First-principles data

Formula, Symmetry, System, Method, Remark, Average electron effective mass [m₀]
ordered GeSe0.75Te0.25, Pm, "ε_[010] = +0.8%, uniaxial", r2SCAN+rVV10, -, 0.27
LuAgSSe, C2/m, -, AM05, -, 0.84
As2S2Se, R3m, (0001)-plane biaxial strain: +0.5%, HSE06+D3, -, 0.19
BeMn3Te4, P-4m2, +1.5% uniaxial strain along [110], PBEsol, -, 4.69
Ag2CdSiSe2Te2, Cm, -, r2SCAN, -, 0.10
C6N6O3, P21, -, LDA, -, 2.59
ZrGeO4 (zirconium germanate), P4/nbm, (001)-plane biaxial strain: -1%, PBEsol, -, 0.96
ordered Mg0.25Cd0.25Hg0.5S, P3m1, -, PBEsol, doubtful: the gap is so narrow that the bands may be inverted, 0.06
C3H3BrN2O3, P21/m, -, SCAN+rVV10, -, 3.83
LiZrNO, Pmmn, -, PBEsol, -, 0.67
CsBaHgBi, F-43m, -, TPSS, -, 0.17
In4SnS4, Pa-3, on the lattice of In4SnSe4, r2SCAN, -, 0.17